First-principles data

crystal	space group	system	functional	remark	result
AlN(10-10) with one NH₂ on each surface Al atom and one H on each surface N atom	-	C atom (bonded to 3 H and Al; C-Al 1.97 Å) of intact adsorbed AlMe3, adsorption density 1.08 nm⁻²	HSE06 ΔSCF on r²SCAN+rVV10 geometries	not checked against measurements	shift in C 1s binding energy from that of C bonded to 3 H and Al in gaseous trimethylaluminum (TMA) -2.42 eV
bare W(110) surface	-	ordered monolayer of the phosphonic acid C18H39O3P (R-PO(OH)2 → RPO3H* + ½ H2, R = octadecyl), coverage 3.54 molecules nm⁻², 1 per surface cell	r²SCAN+rVV10 on rev-vdW-DF2 geometries	not checked against measurements	monolayer formation energy per molecule from the uncoated substrate and the vapor (negative values favorable) -4.27 eV; substrate work function before coating 5.01 eV
amorphous In-Ga-Zn-O (In:Ga:Zn = 3:1:2)	-	O atom (bonded to 2 In and 2 Zn; 2.97 Å from the defect) at interstitial H (charge -1; as a hydroxyl; nearest metals In at 2.5 Å, In at 2.6 Å, Zn at 2.6 Å, Zn at 2.7 Å and Zn at 2.7 Å)	DFT (r2SCAN)	such values missed their lab check; a learned potential made the glass; metals trap two of the electrons, and in HSE06 such forms are almost never as stable as charge +1; includes a lasting rearrangement of the glass	C_Q(¹⁷O) -2.74 MHz; ηQ 0.86
(111)-oriented bixbyite Y₂O₃ with a clean surface	-	reaction Y* + 3 HCl(g) + DME(g) → Y vacancy holding 3 H + YCl3(DME)(g) (DME = 1,2-dimethoxyethane) at a top Y atom (originally bonded to 5 O), lateral cell area of 1.94 nm²	ωB97M-V//r²SCAN+rVV10	not checked against measurements	overall reaction energy per atom removed -2.23 eV
H interstitial in amorphous In-Si-Zn-O (In:Si:Zn = 3:1:2)	-	number of atoms: 145, sample index: 2	hybrid DFT (HSE06)	a learned potential made the glass; the activation energy is too high, to judge by measurements on In-Ga-Zn oxides	migration energy for long-range transport measured from the global-minimum site, charge state +1 1.42 eV
cubic C	#227	point defect Co_C, charge -1, spin 1, about C3v symmetry, nucleus: Co with 4 C at 1.76 Å, part of the defect and with the most spin	PBEsol on HSE06 geometries	transition-metal guests' couplings missed their lab check; the orbital term is left out, and may be large	A_iso(⁵⁹Co) -23.5 MHz; ⁵⁹Co dipolar hyperfine term A_dip (A∥ = A_iso + 2A_dip) -98.0 MHz
gas-phase dissociative electron attachment e⁻ + Hf(NMe2)3(OAc) → Hf(NMe2)2(OAc) + NMe2⁻	-	-	PBE0-D3(BJ)//ωB97X-D3(BJ)	not checked against measurements	thermochemical threshold at 0 K 3.62 eV
amorphous In-Ga-Zn oxide (In:Ga:Zn = 1:1:2)	-	O atom (bonded to 1 In, 1 Ga and 1 Zn; 3.24 Å from the defect) at interstitial H (charge -1; as a hydroxyl; nearest metals Zn at 2.2 Å, In at 2.4 Å, Zn at 2.4 Å, Zn at 2.7 Å and Zn at 3.0 Å)	DFT (r2SCAN)	not checked against measurements; a learned potential made the glass; it may ionize in a larger cell; metals trap two of the electrons, and in HSE06 such forms are almost never as stable as charge +1; without the cell's charged background, about 0.2 eV higher per unit of positive charge; with the core hole its sign may differ	initial-state O 1s core-level binding energy shift relative to the O average in the defect-free film -0.42 eV; initial-state O 1s core-level binding energy shift relative to the same atom in the defect-free structure 0.10 eV